Calculated properties

Formula	Space group	Case	Functional	Remark	Result
monoclinic TiRu3O8	P2/m	-	PBEsol	-	density of states within about 0.4 eV of the Fermi level 0.600 states/eV per atom
CuAu-I-type MnPd	-	[100]–[001] shear strain: +1.8%	LAK	doubtful: the run may have ended in a false, metastable or unconverged electronic or spin state	density of states within about 0.4 eV of the Fermi level 0.323 states/eV per atom
orthorhombic TiPtSi2	Pmn2_1	(001) in-plane biaxial strain of -0.75%	PBEsol	-	density of states within about 0.2 eV of the Fermi level 0.433 states/eV per atom
monoclinic TaSn3Se8	P2/m	-	LDA (VWN)	-	theoretical band gap 0.00 eV